crystal; case; theory; remark; E(+1/0) − EV, with EV of Si [eV]
SiO2 on Si(001) (model 2); Si dangling bond (backed by three Si, a centre of the Pb family) near the interface, 1.1 Å into the Si from interface 1; TASK; "one site in one model; one charge is only metastable; the same calculation in HSE06 failed its lab check"; -0.32